First-principles data

Ag3 Ba2 Ga5 in #115; DFT (r2SCAN); unscreened Drude plasma frequency ħω_p: 4.65 eV; lowest bare plasma energy over all polarisations: 2.64 eV; lowest-energy plasmon: 10.45 eV; localised surface plasmon Q factor (−ε_1/ε_2) for 633 nm light: 0.46; solar energy absorption of an opaque layer: 36 %; visible light transmittance of a 10 nm film: 27 %
Ag2 Ca6 Rh1 in #189; DFT (r2SCAN); volume per atom: 28.4 Å3/atom
cotunnite-type ThO2; DFT (r2SCAN); formation energy: -4.06 eV per atom; vs lab value: ThO2 (fluorite, Fm-3m): formation enthalpy -1226.4 kJ/mol (298 K, combustion calorimetry)
Ga1 Sn1 Sr2 in #38; DFT (r2SCAN); Ga 4s PDOS per atom integrated over occupied states: 1.5; E_F-referenced center of mass of the occupied Ga 4s partial DOS: -5.69 eV; Ga 4p PDOS per atom integrated over occupied states: 2.8; E_F-referenced center of mass of the occupied Ga 4p partial DOS: -1.41 eV; Sn 5s PDOS per atom integrated over occupied states: 1.5; E_F-referenced center of mass of the occupied Sn 5s partial DOS: -6.96 eV
Bi1 Br6 Cs2 Li1 in #225; r2SCAN+rVV10; EFG tensor eigenvalue V_zz for Cs: 0.00 ×10²¹ V/m²; EFG tensor eigenvalue V_zz for Li: 0.00 ×10²¹ V/m²; EFG tensor eigenvalue V_zz for Bi: 0.00 ×10²¹ V/m²; EFG tensor eigenvalue V_zz for Br: 22.8 ×10²¹ V/m²; η of the EFG at Br: 0.00; magnitude of C_Q(Br): 170 MHz
Li4 Na1 O6 Re1 in #12; hybrid DFT (HSE06); computed bandgap energy: 3.71 eV
C15H10Br2N2O2 in #2; r2SCAN+rVV10; hole effective mass at 4° from the a axis: 4.0 m0; hole effective mass at 6° from the normal to the ac plane: 16 m0
Gd2 Ge2 In1 in #127; DFT (r2SCAN); Bader volume averaged over Gd sites: 19.1 Å3; Bader volume averaged over In sites: 27.5 Å3; Bader volume averaged over Ge sites: 25.4 Å3
C4H12I5N in #15; r2SCAN+rVV10; C 2p PDOS per atom integrated over occupied states: 3.1; occupied C 2p band centre relative to the VBM: -5.85 eV; H 1s PDOS per atom integrated over occupied states: 0.6; occupied H 1s band centre relative to the VBM: -5.89 eV; N 2p PDOS per atom integrated over occupied states: 2.3; occupied N 2p band centre relative to the VBM: -6.83 eV
ZrTi2NiPd3As4 in Pm; DFT (r2SCAN); formation energy: -0.78 eV per atom
MgHfRhZn in F-43m; DFT (r2SCAN); spectral reflectance R(λ) at 450 nm: 50 %; spectral reflectance R(λ) at 550 nm: 37 %; spectral reflectance R(λ) at 633 nm: 35 %; spectral reflectance R(λ) at 650 nm: 39 %
Al2 Fe1 Mn1 in #47; DFT (r2SCAN); bare plasma frequency ω_pl: 3.29 eV; rms electron group velocity at E_F: 3.74 ×10⁵ m/s; ρλ: 18.2 ×10⁻¹⁶ Ω m²; lowest free-carrier plasma energy: 2.70 eV; ħω_p (max): 4.12 eV; electrical resistivity times electron mean free path (ρ·λ) for transport along the best axis: 12.5 ×10⁻¹⁶ Ω m²
Br5 Pa1 Zr1 in #11; hybrid DFT (HSE06); computed bandgap energy: 0.22 eV
Ag6 Ca12 Sr1 in #204; DFT (r2SCAN); lightness in the CIE L*a*b* color space: 87; colour parameter a*: 0.00; CIELAB b*: 7; metric chroma C*_ab: 7
Ca2 F8 Mo1 Na1 in #65; r2SCAN+U; average electron effective mass: 0.68 m0
YSi in Cmcm; DFT (r2SCAN); interband ε_2 at 3 eV: 14; interband ε_2 at 5 eV: 9.8
CsCrI3 in Pbcn; hybrid DFT (HSE06); computed bandgap energy: 2.31 eV
O4 P1 Ti1 in #62; r2SCAN+U; Ti 3d PDOS per atom integrated over occupied states: 2.1; occupied Ti 3d band centre relative to the VBM: -3.07 eV; P 3p PDOS per atom integrated over occupied states: 1.0; occupied P 3p band centre relative to the VBM: -7.48 eV; O 2p PDOS per atom integrated over occupied states: 5.0; occupied O 2p band centre relative to the VBM: -5.18 eV
C12H12Cl3NO2 in #2; r2SCAN+rVV10; density of states effective mass for electrons: 12 m0; effective density of states in the conduction band at 300 K: 1.1e+21 cm⁻³; spacing of the two lowest CBs: 0.29 eV; valence-band hole effective mass: 9.0 m0; hole density-of-states effective mass: 8.2 m0; valence band effective density of states N_v at 300 K: 5.9e+20 cm⁻³
Er1 O2 Te1 Y1 in #11; DFT (r2SCAN); Te 5s PDOS per atom integrated over occupied states: 1.7; occupied Te 5s band centre relative to the VBM: -10.51 eV; Te 5p PDOS per atom integrated over occupied states: 4.8; occupied Te 5p band centre relative to the VBM: -1.94 eV
In1 La2 Mn1 S5 in #36; DFT (r2SCAN); La 5d PDOS per atom integrated over occupied states: 1.7; La 4f PDOS per atom integrated over occupied states: 0.2; E_F-referenced center of mass of the occupied La 4f partial DOS: -3.16 eV; Mn 3d PDOS per atom integrated over occupied states: 5.3; E_F-referenced center of mass of the occupied Mn 3d partial DOS: -3.84 eV; In 5s PDOS per atom integrated over occupied states: 1.3
C2 Sc1 Ti1 in #194; DFT (r2SCAN); interband ε_2 at 3 eV: 7.1; interband ε_2 at 5 eV: 9.1
Ce3 O9 Th2 in #8; r2SCAN+U; Th 5f PDOS per atom integrated over occupied states: 0.6; E_F-referenced center of mass of the occupied Th 5f partial DOS: -3.62 eV; O 2p PDOS per atom integrated over occupied states: 4.7; E_F-referenced center of mass of the occupied O 2p partial DOS: -3.91 eV
Ir1 Mg1 Ni1 Sc1 in #216; DFT (r2SCAN); volume per atom: 15.2 Å3/atom